ReY3O7 in C2221 by r2SCAN → net magnetic moment μ 0.00 μ_B/atom
Al7Zn2Ni9 in P-31m by r2SCAN → net magnetic moment μ 0.00 μ_B/atom
Y2Cu2O3HSeS in P-3m1 by r2SCAN+D4 → net magnetic moment μ 0.00 μ_B/atom
Ti2AlO5 in Cmcm by r2SCAN → net magnetic moment μ 0.12 μ_B/atom
TiPtGa in P63/mmc by PBEsol → net magnetic moment μ 0.00 μ_B/atom
MnFeSi2 in Fm-3m by r2SCAN → net magnetic moment μ 0.12 μ_B/atom
GaIn5Zn6As6Te6 in P1 by r2SCAN+rVV10 → net magnetic moment μ 0.00 μ_B/atom
ordered Hg17CdO19 in C2 by HSE06 → net magnetic moment μ 0.00 μ_B/atom
AlSc4Y7N12 in Pm by r2SCANh → net magnetic moment μ 0.00 μ_B/atom
LiNaSiB3 in P-3m1 by r2SCAN → net magnetic moment μ 0.00 μ_B/atom
BiPd3 in Pmma by r2SCAN → net magnetic moment μ 0.00 μ_B/atom
Ta2Ru2LaBa3O12 in P-4m2 by r2SCAN → net magnetic moment μ 0.05 μ_B/atom
Hf4Mg3N8 in R-3m by r2SCAN (remark: the magnetic order is undecided) → net magnetic moment μ 0.00 μ_B/atom
ScZr7Ni4Pd4Sn8 in Imm2 by r2SCAN → net magnetic moment μ 0.00 μ_B/atom
Ga2Ca3Te2O12 in I41/acd by r2SCAN → net magnetic moment μ 0.00 μ_B/atom
Co2Ga4O9 in C2/m by r2SCAN → net magnetic moment μ 0.00 μ_B/atom